Computed values

Rb3Cr2Cl9 (space group P63/mmc), neutral Cl vacancy (5-fold site), 28-atom cell
functional: HSEsol
computed largest spacing between adjacent energy levels near the Fermi level: 2.299 eV
computed gap between the highest occupied and lowest unoccupied levels: 2.299 eV
net μ_spin per cell: 13 Bohr magnetons
largest single-site spin moment (m_max): 3.296 Bohr magnetons

hcp Sr, (10-10) face, t_film = 7.2 Å
functional: PBEsol
E_surf: 0.40 J/m2

hcp Pd (space group P63/mmc, hexagonal), (10-10) face, t_film = 9.4 Å
functional: PBEsol
density of electronic states g(E) within roughly 0.2 eV on either side of the Fermi level: 1.659 states/eV per atom

BaO2 (barium oxide) (space group Pnma, orthorhombic), neutral vacant O site (site 1 of 2), 24-atom supercell, O-rich conditions
functional: PBE+D3(BJ)
remark: doubtful: it includes the strain energy of another functional's geometry
energy of formation: 0.70 eV

KFe2As2 (potassium iron arsenide) (space group I4/mmm, tetragonal)
functional: PBE
magnetic moment per atom: 0.33 μB per atom

Au4Ag intermetallic (space group P-1, triclinic)
functional: PET-OMat-S (machine-learned potential)
atomic volume: 17.9 A^3/atom

GaAs (gallium arsenide), (110) face, t_film = 4.0 Å
functional: SCAN
IP: 5.40 eV
measured: ionisation energy = 5.5 eV (zinc blende, single crystal, (110) face, cleaved in UHV)

Co2ZrSi2 (cobalt zirconium silicide) (space group I4/mmm, tetragonal), Zr-site Hf, substitution level 1/5
functional: r2SCAN
density of electronic states g(E) within roughly 0.4 eV on either side of the Fermi level: 0.486 states/eV per atom

Cu3Zn2 intermetallic (space group Immm, orthorhombic), (001) face, t_film = 6.7 Å
functional: PBE
vacuum work function: 4.35 eV

Pb4SO3, nanosheet
functional: PBEsol
remark: doubtful: the cell and its end members may not have kept one structure
ΔE_mix vs. isostructural 2D PbO and 2D PbS: 129.0 meV/atom

ordered Sb2Se1.5Te1.5 (space group Pm, monoclinic), nanosheet, 2 layers thick
functional: PBE+D3(BJ)
remark: doubtful
electron affinity χ: 4.38 eV

ScGaO3 (space group C2/m), (100) surface, 18.8 Å film
functional: PBE
remark: doubtful: it includes the strain energy of another functional's geometry
E_surf: 0.52 J/m2